Calculated properties

DyCo2Si2 in I4/mmm / r2SCAN / real part of the dielectric constant at a wavelength of 633 nm -2.7 / absorptive part ε2 of the complex permittivity for 633 nm light 14
Pt9AgSn2 in P4/mmm / r2SCAN / real part of the dielectric constant at a wavelength of 633 nm -8.5 / absorptive part ε2 of the complex permittivity for 633 nm light 36
HfCoSi3 in Cmmm / r2SCAN / real part of the dielectric constant at a wavelength of 633 nm 10 / absorptive part ε2 of the complex permittivity for 633 nm light 18
Y5AsS4 in Immm / r2SCAN / real part of the dielectric constant at a wavelength of 633 nm -4.1 / absorptive part ε2 of the complex permittivity for 633 nm light 1.4